Computed values

Within r2SCAN+U shifted to the HSE06 gap, AmBaCrO$_{6}$Sr [C2/c] is found to have a calculated onset above band gap of 0.19 eV, an onset of direct absorption at 10 per μm of 2.04 eV and an efficiency of an ideal solar cell 0.5 μm thick by direct absorption of 21.8 %.
Within r2SCAN+U shifted to the HSE06 gap, LaMnO$_{6}$SnSr [P1] is found to have a calculated onset above band gap of 0.46 eV, an onset of direct absorption at 10 per μm of 2.90 eV, a direct absorption at 589 nm of 0.00 per μm and an efficiency of an ideal solar cell 0.5 μm thick by direct absorption of 7.2 %.
Within r2SCAN+rVV10 shifted to the HSE06 gap, the cesium zinc uranium telluride CsZnUTe$_{3}$ [Cmcm] is found to have a calculated onset above band gap of 0.00 eV, an onset of direct absorption at 10 per μm of 2.12 eV, a direct absorption at 589 nm of 9.3 per μm and an efficiency of an ideal solar cell 0.5 μm thick by direct absorption of 32.7 %.
the tantalum tungsten oxide TaWO$_{4}$ [Cmmm] was studied in r2SCAN+U shifted to the HSE06 gap, where its calculated onset above band gap equals 1.53 eV, its onset of direct absorption at 10 per μm equals 2.28 eV, its direct absorption at 589 nm equals 1.5 per μm and its efficiency of an ideal solar cell 0.5 μm thick by direct absorption equals 5.1 %.